| Formula | Space group | Case | Functional | Result |
|---|---|---|---|---|
| Cu2B2TeSe3 | P21, no. 4 | - | hybrid DFT (HSE06) | calculated VBM–CBM gap 2.4 eV |
| NaAgIn2Se4 | P2/c | - | perturbation theory (r2SCAN) | ion-clamped dielectric constant passed to AMSET 8.9 |
| RuTcY | Amm2, no. 38 | - | DFT (r2SCAN) | shear modulus μ 43 GPa; Young's modulus E 118 GPa |
| Ag2ZnGeTe4 | Pc | - | HSE06+D3 | calculated VBM–CBM gap 1.2 eV |
| Al16SiSb15 | I-43m, no. 217 | - | DFT (r2SCAN) | V/N 29 Å3/atom |
| AlBe3RuB | R3m, no. 160 | - | HSE06 with spin-orbit coupling where it matters, over all directions | electron effective mass m* 0.27 m0 |
| Ga7InLi8Te16 | P2, no. 3 | - | Meep, on r2SCAN+rVV10 with the gap of HSE06 | WGP ER (λ = 248 nm) 61.9 dB; transmittance of the wire-grid polariser at a wavelength of 248 nm 41 % |
| ZrIBr | Cm, no. 8 | temperature: 900, bands: hse06, carriers: holes, doping: 19 | r2SCAN's bands fitted to HSE06's (with spin-orbit coupling) | band-gap energy of the bands employed, from HSE06 with spin-orbit coupling (SOC) 0.94 eV |
| AlScF6 | R-3, no. 148 | temperature: 300 | Boltzmann equation in r2SCAN | κ_l,avg (300 K, phonon BTE, r2SCAN) 5.76 W/(m·K); lattice thermal conductivity along the least conductive direction at 300 K (r2SCAN) 5.20 W/(m·K); ratio of maximum to minimum directional lattice thermal conductivity at 300 K from the Boltzmann transport equation with the r2SCAN functional 1.33; r2SCAN BTE mode-averaged phonon linewidth normalized by frequency at 300 K 2.15 %; off-diagonal share of the lattice thermal conductivity at 300 K from r2SCAN Boltzmann transport 7.29 % |
| CuBa2O3 | P42/mmc, no. 131 | - | r2SCAN+U | maximum on-site magnetic moment 0.51 μ_B; magnetisation μ_0M 0.00 T; FM stabilisation energy against the most favourable competing order -148 meV per magnetic atom |
| magnesite (MgCO3) | R-3c, no. 167 | - | r2SCAN+rVV10 | total magnetic moment per atom 0.0 μB per atom |
| Tb8P2S7 | P-31m, no. 162 | - | DFT (r2SCAN) | D_calc 6.63 g/cm³; energy relative to competing phases 2 meV atom⁻¹; D(E_F) 0.28 per eV per atom |
| TiGe2 | P6222, no. 180 | - | DFT (r2SCAN) | heat of formation -0.4 eV/atom |
| VCs4Se4 | P-43n, no. 218 | - | DFT (r2SCAN) | V/N 41 Å3/atom |
| orthorhombic ReCsO4 | - | - | r2SCAN+rVV10 | V/N 19 Å3/atom |
| ordered PtTe0.5Se0.5 | R3m, no. 160 | - | DFT (r2SCAN) | total magnetic moment per atom 0.0 μB per atom |